DFT results

crystal  case  theory  remark  Rh 3d5/2 BE (vs. E_F, one-point calibration to experiment) [eV]  ΔBE(Rh 3d5/2) vs. the substrate peak [eV]
Rh(111) (clean surface)  surface Rh atom (bonded to 9 Rh, and to Zr of the adsorbate; 0.1 Å below the adsorbate-free surface's top heavy atom) beside intact adsorbed ZrCl4, surface coverage 1.01 nm⁻²  PBEsol ΔSCF on r²SCAN+rVV10 geometries  its lab check passed, but had no case like this  307.05  -0.17